Computed values

When hexagonal Ca3Sr3As4P2 (#189) is calculated with PBEsol, the formation energy is -1.1 eV/atom.
When trigonal MgRbSbI6 (#149) is calculated with r2SCAN+D3(BJ)-ATM, the lowest optical phonon at the zone centre (negative if imaginary) is 21.74 cm⁻¹, the mean electronic relative permittivity is 4.163, the long-wavelength refractive index (mean over directions) is 2.040 and the birefringence (extraordinary less ordinary index) is -0.248.
We ran r2SCANh on SrYScTe4 (P2/m) and found that its computed band gap is 1.4 eV.
When tetragonal GaInBa6O10 (#121) (under biaxial strain of +3% in the (001) plane) is calculated with CHGNet 0.3.0 (machine-learned potential) (remark: without LO-TO splitting), the highest zone-center phonon frequency is 556 cm-1.
When orthorhombic Ga3InPSb3 (#25) is calculated with LDA, the volume is 27 Å³/atom.
We ran LDA on cubic TiScBa2O6 (#225) and found that its formation energy is -3.4 eV/atom.
When BaCaIr2Ge6 (Amm2) is calculated with r2SCAN+SOC, the density of states within about 0.2 eV of the Fermi level is 0.358 states/eV per atom.
We ran LDA on tetragonal Au3Ti2 (#129) (remark: doubtful: it includes the strain energy of another functional's geometry) and found that its formation energy is -0.5 eV/atom.
When β-tin (under biaxial strain of +2.4% in the (100) plane, other dimensions fixed) is calculated with HSE06, the density of states within about 0.2 eV of the Fermi level is 0.438 states/eV per atom and the mean Fermi velocity is 13.77 10⁵ m/s.
When Rb2NaInICl3 (Pm) is calculated with PBEsol (remark: doubtful), the hole mass (harmonic mean over directions) is 2.065 m_e.
We ran PBEsol on hexagonal AcRbSe2 (#194) and found that its formation energy is -1.8 eV/atom.
We ran PBEsol on rhombohedral Ca3SrBa2As6 (#155) and found that its bulk modulus is 44 GPa.